CuNb2HS4 in Pmma
functional: HSE06+D3
enthalpy of formation: -1.0 eV per atom

LiCr2Te4 in C2/m
functional: r²SCAN
volume per atom: 25 Å^3/atom

ZnSb2 in P21/c, monoclinic, temperature: 900, bands: hse06, carriers: electrons, doping: 19
functional: AMSET without the carriers' screening of phonons (r2SCAN's bands fitted to HSE06's, with spin-orbit coupling)
fraction of electron scattering due to polar phonons in the pure crystal at 900 K: 76 %
intrinsic electron–polar-phonon scattering rate at 900 K: 27.3 per ps
AMSET n-type conductivity at 900 K for n = 10¹⁹ cm⁻³: 129 S/cm
AMSET-predicted Seebeck coefficient α at 900 K for 10¹⁹ cm⁻³ electron doping: -411 μV K⁻¹

BaMgZnP2 in P3m1, trigonal
functional: HSE06
frequency of the highest optical mode at Γ calculated with the HSE06 hybrid functional, neglecting LO–TO splitting: 331 cm^-1
HSE06 integrated intensity of the strongest infrared band: 884 km/mol per formula unit
volume-normalized sum of all IR mode intensities calculated with HSE06: 21.85 km/mol per Å³
relative contribution of the most intense peak to the total infrared intensity at the HSE06 level: 34 %